Computed values

InAl4As3Sb2 [Cm], (010) slab, 4.2 Å thick film | r²SCAN | EA 3.60 eV
ReSeTe [P-1], sheet, 2 layers | HSEsol | EA 3.79 eV